{"compound": "orthorhombic ZrSnS3Se", "space_group": "Imm2, No. 44", "system": "substitutional gallium on the tin site (Ga_Sn), 1/4 substitution", "method": "DFT (LDA)", "remark": "doubtful: it includes the strain energy of another functional's geometry", "substitutional energy [eV]": 0.1}
{"compound": "rhombohedral CaTaN2", "space_group": "R-3m, No. 166", "system": "(10-10) surface plane, slab thickness = 5.4 Å", "method": "HSE03+SOC", "remark": "doubtful: it includes the strain energy of another functional's geometry", "E_surf [J m⁻²]": 1.9}
{"compound": "monoclinic InAl2B2As5", "space_group": "Cm, No. 8", "method": "HISS", "calculated VBM–CBM gap [eV]": 1.1}
{"compound": "monoclinic MgAg2SnSe4", "space_group": "C2, No. 5", "method": "DFT-r2SCAN", "absorption edge at α = 10 μm⁻¹ [eV]": 1.823, "reflectivity R(λ = 589 nm) [%]": 29.62, "589 nm refractive index": 2.900, "k at 589 nm": 1.128, "193 nm refractive index": 2.105, "k at 193 nm": 1.649}
{"compound": "monoclinic pentamagnesium digallide", "space_group": "C2/c, No. 15", "system": "(001) surface plane, slab thickness = 4.5 Å", "method": "DFT-PBEsol", "E_surf [J m⁻²]": 0.8}
{"compound": "rhombohedral Hf2Nb2TiC5", "space_group": "R3m, No. 160", "system": "neutral niobium vacancy (V_Nb) (site 1 of 2), 40-atom supercell", "method": "HISS", "DOS near E_F (about ±0.4 eV) [states/eV per atom]": 0.185}
{"compound": "CaPS3", "system": "neutral phosphorus vacancy (V_P) in a sheet, 40-atom supercell", "method": "DFT (LDA)", "total spin moment m_s of the cell [μ_B]": 1, "largest local spin magnetic moment μ_spin [μ_B]": 0.267}
{"compound": "monoclinic Ba2CaAg2S4", "space_group": "C2/m, No. 12", "method": "DFT-HSE06", "cell volume per atom [Å³/atom]": 25}